Simulation summary

Randomly located aluminum vacancy defects (V_Al) in tetragonal CuAl2 in No. 140 (6.2 defects per 100 lattice sites, i.e. 9% of the Al sublattice) was studied in LDA on PBEsol geometries, where its g(EF), electronic density of states per atom at the Fermi level equals 0.37 states/(eV atom).
Within LDA on PBEsol geometries, Si randomly substituted for Ta in trigonal Ta2N in No. 164 (3.0 defects per 100 lattice sites, i.e. 5% of the Ta sublattice) (remark: many defects may have changed form on relaxing) is found to have a g(EF), electronic density of states per atom at the Fermi level of 0.38 states/(eV atom).
Within PBEsol + non-self-consistent spin-orbit coupling on rescaled r2SCAN geometries, a self-supporting film (orientation (100), thickness 1.1 nm) of cubic CoSi in No. 198 (thickness 20 atomic layers, two mixed Co/Si surfaces, each cut 0.87 Å above the underlying Co/Si layer) (remark: functionals differ widely on its moments) is found to have a g(EF), electronic density of states per atom at the Fermi level of 0.648 states/(eV atom).
A free-standing 0.24 nm thick (111) film of Al3Sc in Pm-3m (1 atomic layer) was studied in RPBE on rescaled r2SCAN geometries, where its g(EF), electronic density of states per atom at the Fermi level equals 0.955 states/(eV atom).
Within PBEsol on rescaled r2SCAN geometries, a free-standing 0.48 nm thick (111) film of Au in Fm-3m (2 atomic layers) is found to have a g(EF), electronic density of states per atom at the Fermi level of 0.319 states/(eV atom).
A self-supporting film (orientation (110), thickness 2.96 nm) of cubic Al in No. 225 (21-layer slab) was studied in PBEsol on rescaled r2SCAN geometries, where its g(EF), electronic density of states per atom at the Fermi level equals 0.447 states/(eV atom).
Within r²SCAN, a free-standing 1.8 nm thick (110) film of TiN in Fm-3m (12 atomic layers) (remark: magnetic here, unlike the bulk, perhaps spuriously; functionals differ widely on its moments) is found to have a g(EF), electronic density of states per atom at the Fermi level of 0.450 states/(eV atom).
A self-supporting film (orientation (100), thickness 0.39 nm) of cubic Pt in No. 225 (2-layer slab) was studied in PBEsol, where its g(EF), electronic density of states per atom at the Fermi level equals 2.06 states/(eV atom).